DFT results

Task: estimate the r2SCAN+rVV10 result for a vacuum-separated HfO2 (100) slab containing 6 cation planes and constructed from the antipolar orthorhombic structure (space group Pbca) (indexing cell: 10.0 × 5.2 × 5.0 Å, surface substitution: O → 2 F, count on each face: 2 per 26 Å² cell) (remark: not checked against measurements).
Answer: surface stress along the cell's 5.04 Å edge (positive if tensile) 1.22 N/m, surface stress perpendicular to the cell's 5.04 Å edge (positive if tensile) 2.36 N/m and magnitude of the shear surface stress along the cell's 5.04 Å edge 0.00 N/m

Q: What does r2SCAN+rVV10 give for a free-standing (100) slab of polar orthorhombic (Pca21) Hf0.5Zr0.5O2 with 2 cation layers (2 H2O adsorbed for every 26 Å² of each face, alternately stacked Hf and Zr planes, polar direction parallel to c) (remark: not checked against measurements)?
A: The surface stress along the cell's 5.04 Å edge (positive if tensile) is 0.74 N/m, the surface stress perpendicular to the cell's 5.04 Å edge (positive if tensile) is -1.09 N/m and the magnitude of the shear surface stress along the cell's 5.04 Å edge is 1.20 N/m.